With PET-OMAD-S (machine-learned potential), we obtain for Tl3K2RbI6 [C2/m, #12] a bulk modulus B of 14 GPa.